DFT results

[r²SCAN] SiC in P6_3mc, interstitial N atom at the Si-type core of the Frank partial of vacancy character, 4H polytype, b = 1/4[0001], ξ along ⟨11-20⟩, faulted (0001) plane, lowest-energy core among those searched, 12.3 Å line length per defect (remark: this method missed its lab check in Si; the clean core has a lower form, which was corrected for): defect–dislocation interaction energy, attraction counted as positive, Fermi energy 0.57 eV above the valence band edge = 5.61 eV, defect–dislocation interaction energy, attraction counted as positive, Fermi energy 1.74 eV above the valence band edge = 5.31 eV
[RPBE//rev-vdW-DF2] elementary step *Si3H8 → *SiH3SiH2SiH2 + *H on Si-terminated C54-TiSi2(111) in the presence of 3.7 preadsorbed N(CH3)2 per nm², cell cross-section 1.36 nm^2 (remark: the layer rearranges into a higher form than its reference, and a lower one may exist; an adsorbed state may be short-lived; the surface itself rearranges): transition-state energy relative to the separately adsorbed products = 1.18 eV